trigonal Mg<sub>3</sub>Nb<sub>6</sub>O<sub>11</sub> in P-3m1, (10-10)-plane biaxial strain: -0.75% / SG4 (remark: doubtful: the gap is so narrow that the bands may be crossed or inverted) / calculated smallest direct gap: 0.697 eV
NaTbTe2 in R-3m / rMS-RPBEl (remark: doubtful: the cells may be in different spin or electronic states, so their differences needn't come from the stated change) / formation energy: -1.34 eV per atom
orthorhombic Zr<sub>2</sub>ZnAl in Pmmm / HSE / density of states within about 0.2 eV of the Fermi level: 0.548 states/eV per atom / mean Fermi velocity: 3.674 10⁵ m/s
WCo6Al5 in Cmmm, spins ferromagnetic / GGA-PBEsol / net magnetic moment: 0.26 μB per atom
tetragonal Ba<sub>3</sub>Ni<sub>2</sub>O<sub>6</sub> in I4/mmm, (100)-plane biaxial strain: -0.8% / MACE-MPA-0 (machine-learned potential) / volume: 15.8 Å³ per atom
cubic Sr<sub>6</sub>SnO<sub>8</sub> in Fm-3m / HSE / mean electron effective mass: 0.40 electron masses
orthorhombic HfZr<sub>2</sub>Ru<sub>4</sub>Ge<sub>4</sub> in Immm / PET-OMat-S (machine-learned potential) / volume: 16.7 Å³ per atom
Ba3HfZr2Sb6 in C2/m / DFT-LDA (remark: doubtful: it includes the strain energy of another functional's geometry) / formation energy: -0.80 eV per atom
orthorhombic W<sub>3</sub>C in Pnma, cell parameters taken from Cr<sub>3</sub>C / r²SCAN / bulk modulus: 1029 GPa
dimorphite (As4S3) in Pnma, at 1 GPa / rev-vdW-DF2 / mean electron effective mass: 0.74 electron masses
orthorhombic AgCuAuSn in Pmmm / vdW-DF2 / calculated band gap: 0.00 eV
rhombohedral Pt<sub>2</sub>NiRu<sub>3</sub> in R3m / r²SCAN+rVV10 / formation energy: 0.59 eV per atom
triclinic TaNb<sub>2</sub>MoC<sub>4</sub> in P1, ordered Cm structure / DFT-LDA (remark: doubtful: it includes the strain energy of another functional's geometry) / energy relative to the C2/m order: -0.466 meV/atom
triclinic BaPb in P-1 / optPBE-vdW / calculated band gap: 0.00 eV
triclinic C<sub>10</sub>H<sub>5</sub>FN<sub>2</sub> in P-1 / rVV10 (remark: without LO-TO splitting) / highest zone-center phonon frequency: 3145 cm⁻¹
tetragonal BiAsO<sub>4</sub> in I4<sub>1</sub>/amd, cell parameters taken from BiTaO<sub>4</sub> / LC-ωPBE / calculated band gap: 9.62 eV
monoclinic C<sub>18</sub>H<sub>19</sub>Cl<sub>2</sub>FeN<sub>6</sub>O<sub>3</sub>S<sub>2</sub> in Cc / HSE / largest spin moment on one atom: 4.017 μB
tetragonal HfFeAuSi<sub>2</sub> in I-4m2 / r²SCAN (remark: without LO-TO splitting) / highest zone-center phonon frequency: 567 cm⁻¹
cubic ReFeRhGe in F-43m / HSE (remark: doubtful: the cell is unstable against strain in DFT) / shear modulus (Hill average): 24.85 GPa / Young's modulus (Hill average): 71.82 GPa / elastic constant C11: 222.6 GPa / elastic constant C12: 215.1 GPa / elastic constant C44: 65.98 GPa / Poisson's ratio (Hill average): 0.445
NiAl2 in C2/m, +0.75% biaxial strain in the (100) plane / r²SCAN / longest distance from Ni to its first shell of neighbours: 2.911 Å / strain normal to the (100) plane: -0.415 %
monoclinic Ca<sub>2</sub>Pd<sub>2</sub>InSn<sub>3</sub> in Cm / DFT-LDA / density of states within about 0.2 eV of the Fermi level: 0.384 states/eV per atom
cubic IrRu<sub>7</sub> in Fm-3m / RPA@PBEsol (remark: doubtful: it includes the strain energy of another functional's geometry) / formation energy: 0.05 eV per atom
cubic CmPd<sub>3</sub> in Pm-3m, +3% strain applied along the [110] axis / rVV10 / net magnetic moment: 0.00 μB per atom
trigonal Ta<sub>3</sub>NbW<sub>2</sub>C<sub>3</sub> in P3m1, ordered, space group P3m1, 12% unlike pairs / r²SCAN+SOC / calculated band gap: 0.00 eV